Simulation summary

compound	symmetry	theory	result
monoclinic AlCd₂CuS₃Se	Cm	r2SCAN	density 4.54 g/cm³; energy above competing phases 45 meV/atom; cohesive energy 3.46 eV/atom
ilmenite-type MnNiO₃	R3̄	r²SCAN+U	density 5.67 g/cm³; energy above competing phases -43 meV/atom